DFT results

crystal & symmetry & system & method & remark & result \\
\hline
BaMo2O2(P2O7)2 & P21/c & (010) surface, ending in half a plane of O over half a plane of O, MoP, O, O, O, O, P, O, O, Ba, O, O, P, O, O, O, O, MoP, 2 O, 2 O and MoP & r2SCAN+U & - & filled surface-state position with respect to the VB maximum 0.39 eV; lowest empty surface level below the bottom of the conduction band 1.16 eV; direction-averaged surface stress (tensile positive) 1.7 N/m \\
monoclinic hafnium oxide & P2$_1$/c & pair made of a substitutional C impurity at the O site and F in an interstitial position & r2SCAN & the host may rearrange around C_O–F_i(-1); C_O–F_i can rearrange into a lower defect & metastable transition level ε(-/2-) measured from the VBM 3.35 eV \\
(010) MgSn$_2$F$_6$ surface & P2$_1$/c & F termination above F and SnF & r2SCAN & - & E$_{surf}$ 0.3 J/m2 \\
(010) Ga$_2$Ge$_2$O$_7$ surface & P2$_1$/c & O termination above O and Ga & r2SCAN & - & displacement of surface oxygen atoms away from the middle of the slab -0.06 Å \\